compound  space group  system  method  remark  result
C3Cr2Hf2  R3m  Sc_Hf defect (3-fold site), 25% Sc doping  PBEsol  doubtful  DOS near EF (about ±0.4 eV) 0.476 states/eV per atom; largest atomic spin magnetic moment 1.201 Bohr magnetons
Ni2Cu7  P-31m  (10-10) surface, 15.0 Å film  PBEsol  -  DOS near EF (about ±0.2 eV) 0.572 states/eV per atom